We ran r2SCAN+rVV10 on PbLaOSe2 [P4/nmm, no. 129] and found that its volume is 24.9 Å³ per atom.
We ran PBE on Ti2InB2 [P-6m2, no. 187] and found that its volume is 13.1 Å³ per atom.
We ran r2SCAN+rVV10 on PtTeSe [C2/m, no. 12] and found that its volume is 22.8 Å³ per atom.
We ran r2SCAN+rVV10 on BaSr2Pd3 [Cmcm, no. 63] and found that its volume is 27.7 Å³ per atom.